FeB-type HfSi (space group Pnma), (001) surface, 15.6 Å film by DFT (r2SCAN) -> work function 4.08 eV
rock-salt SnTe (space group Fm-3m), neutral Te-on-Sn antisite, 32-atom cell, Sn-rich by DFT (PBEsol) (remark: doubtful) -> formation energy 1.45 eV